Simulation summary

compound & symmetry & case & method & remark & result \\
\hline
rhombohedral Au$_3$In$_2$Sb$_5$ & R3m, rhombohedral & - & MACE-MPA-0 (machine-learned potential) & - & heat of formation 0.0 eV per atom \\
NiRhSi4 & P4/mmm & - & LDA (VWN) & doubtful: it includes the strain energy of another functional's geometry & energy relative to the composition-weighted average of NiSi$_2$ and RhSi$_2$ in their Fm-3m forms -24.98 meV atom⁻¹ \\
hexagonal In$_3$PtRh$_2$Mg$_3$ & P-62m, hexagonal & - & hybrid DFT (HSE06) & - & theoretical bandgap energy 0.0 eV \\
tetragonal ordered Sr$_{0.5}$Ca$_{0.5}$O & I4$_1$/amd, tetragonal & - & DFT-LDA & - & electron effective mass 0.54 m_0 \\
monoclinic ordered In$_{0.25}$Al$_{0.75}$Sb$_{0.5}$As$_{0.5}$ & Cm, monoclinic & biaxially strained by +1.6% in the (010) plane & r²SCAN+D4 & - & strain energy 5.425 meV atom⁻¹; ⟨σ$_∥$⟩ (tension positive) 1.977 GPa \\
Sr2Mn2OTe2F2 & I4/mmm & -1% uniaxial strain along [110] & EV93 & - & magnetization M 0.0 μB per atom \\
Mn2CoSn3 & Cmmm & - & SevenNet-0 (machine-learned potential) & without LO-TO splitting & highest optical phonon frequency at Γ 219 cm-1 \\
NiZrO3 & R-3 & - & DSH & - & max. atomic spin moment m$_s$ 1.850 Bohr magnetons \\